Simulation summary

According to optB88-vdW//rev-vdW-DF2, the reaction 11/4 IrSi(s) + Ir(CH2CHCH2)(CO)3(g) → 5/4 Ir3Si(s) + 3/2 SiO2(s) + 19/4 C(s) + 5/4 CH4(g) (remark: this method missed its lab check, putting depositions too far uphill) has a reaction energy from total electronic energies of -9.25 eV, a ΔG_rxn (200 °C, each gas at 1 bar) of -8.44 eV, a ΔG_rxn (300 °C, each gas at 1 bar) of -8.28 eV and a ΔG_rxn (400 °C, each gas at 1 bar) of -8.11 eV.